Computed values

At the transition-state theory on r²SCAN+rVV10 level, (cyclopentadienyl)tris(dimethylamido)hafnium adsorbed on a full inhibitor layer of 1,2,4-triazole (bound by triazole → C2H3N3*; 3.8 per nm²), less one molecule per cell, on clean (0001) surface of ruthenium (supercell area of 1.57 nm²) (remark: not checked against measurements; with estimated vibrations) shows a Arrhenius activation energy of molecular desorption (250 °C) of 1.23 eV, a log10 of the prefactor of molecular desorption in s⁻¹ (250 °C) of 19.1, a log10 of the rate constant of molecular desorption in s⁻¹ (150 °C) of 4.5, a log10 of the rate constant of molecular desorption in s⁻¹ (250 °C) of 7.3 and a log10 of the rate constant of molecular desorption in s⁻¹ (350 °C) of 9.2. At the transition-state theory on r²SCAN+rVV10 level, bis(diethylamino)silane adsorbed on a full inhibitor layer of aniline (bound by aniline → C6H6N* + ½ H2; 2.6 per nm²), less one molecule per cell, on clean (110) surface of molybdenum (supercell area of 1.54 nm²) (remark: not checked against measurements; with estimated vibrations) shows a Arrhenius activation energy of molecular desorption (250 °C) of 3.04 eV, a log10 of the prefactor of molecular desorption in s⁻¹ (250 °C) of 20.3, a log10 of the rate constant of molecular desorption in s⁻¹ (150 °C) of -16.0, a log10 of the rate constant of molecular desorption in s⁻¹ (250 °C) of -9.1 and a log10 of the rate constant of molecular desorption in s⁻¹ (350 °C) of -4.4. At the transition-state theory on optB88-vdW//r²SCAN+rVV10 level, benzoic acid adsorbed on amorphous Si3N4 with 4.3 NH2 and 4.3 NH per nm² (1.16 nm² cell) (remark: not checked against measurements; one patch of a glass that a learned potential made; the slab has a lower form) shows a Arrhenius activation energy of molecular desorption (250 °C) of 1.22 eV, a log10 of the rate constant of molecular desorption in s⁻¹ (150 °C) of 3.7, a log10 of the rate constant of molecular desorption in s⁻¹ (250 °C) of 6.5, a log10 of the rate constant of molecular desorption in s⁻¹ (350 °C) of 8.4 and a log10 of the rate constant of molecular desorption in s⁻¹ (450 °C) of 9.7. At the transition-state theory on HSE06-D3(BJ)//r²SCAN+rVV10 level, MoO2Cl2 adsorbed on a full inhibitor layer of trimethoxy(phenyl)silane (bound by SiPh(OMe)3 + H* → SiC8H11O2* + CH4O; 2.1 per nm²), less one molecule per cell, on a-SiO<sub>2</sub> with a surface OH coverage of 4.1 per nm² (supercell area of 1.45 nm²) (remark: not checked against measurements; one patch of a glass that a learned potential made; the reference layer relaxed to a lower form; the slab has a lower form; with estimated vibrations) shows a Arrhenius activation energy of molecular desorption (400 °C) of 1.08 eV, a log10 of the rate constant of molecular desorption in s⁻¹ (250 °C) of 7.2, a log10 of the rate constant of molecular desorption in s⁻¹ (400 °C) of 9.6 and a log10 of the rate constant of molecular desorption in s⁻¹ (550 °C) of 11.1. According to transition-state theory on r²SCAN+rVV10, Mo(C6H6)2 adsorbed on a full inhibitor layer of acetic acid (bound by AcOH → C2H3O2* + ½ H2; 5.6 per nm²), less one molecule per cell, on clean (100)-oriented TiN surface (supercell area of 1.78 nm²) (remark: not checked against measurements; a structure isn't fully relaxed; with estimated vibrations) has a Arrhenius activation energy of molecular desorption (250 °C) of 0.97 eV, a log10 of the prefactor of molecular desorption in s⁻¹ (250 °C) of 16.4, a log10 of the rate constant of molecular desorption in s⁻¹ (150 °C) of 4.9, a log10 of the rate constant of molecular desorption in s⁻¹ (250 °C) of 7.1 and a log10 of the rate constant of molecular desorption in s⁻¹ (350 °C) of 8.6. At the transition-state theory on rev-vdW-DF2//r²SCAN+rVV10 level, HfCl4 adsorbed on a full inhibitor layer of trichloro(propyl)silane (bound by Si(nPr)Cl3 → SiC3H7* + 3 Cl*; 1.3 per nm²) on clean (110) surface of tungsten (supercell area of 1.48 nm²) (remark: not checked against measurements; with estimated vibrations) shows a Arrhenius activation energy of molecular desorption (250 °C) of 0.80 eV, a log10 of the rate constant of molecular desorption in s⁻¹ (150 °C) of 8.8, a log10 of the rate constant of molecular desorption in s⁻¹ (250 °C) of 10.6 and a log10 of the rate constant of molecular desorption in s⁻¹ (350 °C) of 11.9. At the transition-state theory on HSE06-D3(BJ)//r²SCAN+rVV10 level, MoCl5 adsorbed on a full inhibitor layer of phenol (bound by phenol + OH* → C6H5O* + H2O; 3.6 per nm²) on a-Al<sub>2</sub>O<sub>3</sub> with a surface OH coverage of 7.2 per nm² (supercell area of 1.11 nm²) (remark: not checked against measurements; one patch of a glass that a learned potential made; the slab has a lower form; with estimated vibrations) shows a Arrhenius activation energy of molecular desorption (400 °C) of 0.62 eV, a log10 of the rate constant of molecular desorption in s⁻¹ (250 °C) of 10.5, a log10 of the rate constant of molecular desorption in s⁻¹ (400 °C) of 11.9 and a log10 of the rate constant of molecular desorption in s⁻¹ (550 °C) of 12.7. According to transition-state theory on rev-vdW-DF2//r²SCAN+rVV10, HfCl4 adsorbed on a full inhibitor layer of HCOOH (bound by HCOOH → CHO2* + ½ H2; 6.7 per nm²), less one molecule per cell, on bare Cu(111) (1.48 nm² cell) (remark: not checked against measurements; with estimated vibrations) has a Arrhenius activation energy of molecular desorption (250 °C) of 1.79 eV, a log10 of the rate constant of molecular desorption in s⁻¹ (150 °C) of -4.5, a log10 of the rate constant of molecular desorption in s⁻¹ (250 °C) of -0.4 and a log10 of the rate constant of molecular desorption in s⁻¹ (350 °C) of 2.4. At the transition-state theory on optB88-vdW//r²SCAN+rVV10 level, hexanethiol adsorbed on a-HfO<sub>2</sub> with a surface OH coverage of 6.7 per nm² (supercell area of 1.19 nm²) (remark: not checked against measurements; one patch of a glass that a learned potential made) shows a Arrhenius activation energy of molecular desorption (250 °C) of 1.26 eV, a log10 of the rate constant of molecular desorption in s⁻¹ (150 °C) of 3.1, a log10 of the rate constant of molecular desorption in s⁻¹ (250 °C) of 6.0, a log10 of the rate constant of molecular desorption in s⁻¹ (350 °C) of 7.9 and a log10 of the rate constant of molecular desorption in s⁻¹ (450 °C) of 9.3.